The (100) surface of SrNi2Si2N (I4/mmm) (9.5 Å film) was studied in hybrid DFT (HSE06) (remark: doubtful: it includes the strain energy of another functional's geometry), where its surface energy equals 1.44 J/m².

The (010) surface of Ba3In4Ge2 (C2/m) (7.1 Å film) was studied in hybrid DFT (HSE06) (remark: doubtful: it includes the strain energy of another functional's geometry), where its surface energy equals 0.66 J/m².

Within DFT (r2SCAN), the (10-10) surface plane of CuFe3Sc2 (P6_3/mmc, no. 194) (12.5 Å thick film) is found to have a surface energy of 1.79 J/m².

The (110) surface plane of SSnTe (Imma, no. 74) (11.1 Å thick film) was studied in PET-OMat-S (machine-learned potential), where its surface energy equals 0.18 J/m².

Within optB88-vdW, the (010) surface plane of Ba2BiCu2S5 (C2/m, no. 12) (4.0 Å thick film) (remark: doubtful: it includes the strain energy of another functional's geometry) is found to have a surface energy of 0.54 J/m².

Within hybrid DFT (HSE06), the (100) surface plane of P3W2 (C2/m, no. 12) (10.4 Å thick film) (remark: doubtful: it includes the strain energy of another functional's geometry) is found to have a surface energy of 1.19 J/m².

The (101) surface plane of AuBaMg (P4/nmm, no. 129) (11.9 Å thick film) was studied in hybrid DFT (HSE06) (remark: doubtful: it includes the strain energy of another functional's geometry), where its surface energy equals 0.61 J/m².

Within r2SCAN+D3(BJ), the (100) surface plane of BaBiHMg (P4/nmm, no. 129) (7.1 Å thick film) is found to have a surface energy of 0.77 J/m².

Within hybrid DFT (HSE06), the (110) surface plane of CaMoO4 (I4_1/amd, no. 141) (10.4 Å thick film) is found to have a surface energy of 0.48 J/m².

Within hybrid DFT (HSE06), the (010) surface plane of MgN5Ti4 (Immm, no. 71) (6.3 Å thick film) (remark: doubtful: it includes the strain energy of another functional's geometry) is found to have a surface energy of 1.29 J/m².

The (100) surface of TiV2WN2 (Imm2) (7.9 Å film) was studied in DFT-PBEsol, where its surface energy equals 2.31 J/m².

The (001) surface of Y2OS2 (P21/c) (6.7 Å film) was studied in DFT (LDA) (remark: doubtful: it includes the strain energy of another functional's geometry), where its surface energy equals 1.04 J/m².

The (110) surface plane of chalcopyrite AlLiTe2 (15.7 Å thick film) was studied in DFT-PBEsol, where its surface energy equals 0.40 J/m².

Within DFT (r2SCAN), the (10-11) surface of Ta3In2Se6 (R32) (15.1 Å film) (remark: doubtful: it includes the strain energy of another functional's geometry) is found to have a surface energy of 0.84 J/m².

Within DFT-PBEsol, the (100) surface plane of Ge2Hf3Ni (Pnma, no. 62) (15.9 Å thick film) is found to have a surface energy of 1.99 J/m².

Within PET-MAD-S 1.6 (machine-learned potential), the (010) surface plane of AsFrLi2 (Pmmn, no. 59) (17.6 Å thick film) is found to have a surface energy of 0.39 J/m².